Computed values

Task: estimate the DFT-PBEsol result for the HgSnS(11-20) surface (P3m1, #156) (9.9 Å film).
Answer: E_vac − E_VBM 4.4 eV

Q: What does DFT (r2SCAN) give for the Cs2PbSbH(010) surface (P21/m, #11) (9.3 Å film)?
A: The E_vac − E_VBM is 2.7 eV.